First-principles data

* WTiO4 (P21212, orthorhombic): HSEsol density of states within about 0.4 eV of the Fermi energy 0.321 states/eV per atom
* ReGa3 (P42/mnm, tetragonal), (100) surface plane, film 16.2 angstroms in thickness: r2SCAN meta-GGA E_vac − EF 4.42 eV
* YCuMoWO8 (P1, triclinic): BEEF-vdW median of the energy distribution of optical transitions 5.126 eV
* MgLaZnIn2 (I-4m2, tetragonal), (100) surface plane, film 4.5 angstroms in thickness: DFT (PBEsol) density of states within about 0.2 eV of the Fermi energy 0.748 states/eV per atom
* Mn2GeI6 (P-31m, trigonal), 2D slab, 2 layers thick: rVV10 (remark: not the ground state) net magnetic moment μ 1.11 Bohr magnetons per atom
* In5GaSb6 (P1), neutral In vacancy (site 1 of 3), 36-atom cell, from the pure elements: DFT-LDA (remark: doubtful: it includes the strain energy of another functional's geometry) E_f 2.55 eV
* Pt2ZnGe2, thin (11-20)-oriented layer, thickness t ≈ 9 Å (ordered-cell indices): DFT (PBEsol) unit cell dimension a 5.165 Å, cell parameter along the b axis 7.463 Å, mean nearest-neighbour distance 2.534 Å, geometric thickness (center to center of the outermost atoms) 6.630 Å
* In3Ga3PAs5 (Cm, monoclinic): DFT (PBEsol) computed ε(lowest unoccupied) − ε(highest occupied) 0.015 eV
* YNi2Al3 (P6/mmm, hexagonal), neutral aluminum vacancy (site 1 of 2), 36-atom cell, chemical potentials of the pure elements: r2SCAN meta-GGA E_f 3.05 eV
* GaAl2Sb3 (Cc, monoclinic), (010) surface plane, film 13.0 angstroms in thickness: r2SCAN+D4 (remark: doubtful: it includes the strain energy of another functional's geometry) γ_surf 0.70 J/m²
* BaMgPF (P4/nmm, tetragonal), (101) surface plane, film 7.8 angstroms in thickness: PET-MAD-S 1.6 (machine-learned potential) γ_surf 0.79 J/m²
* Ba2SnBi2 (Cmc21, orthorhombic), (100) surface plane, film 4.7 angstroms in thickness: HISS ionisation energy 4.05 eV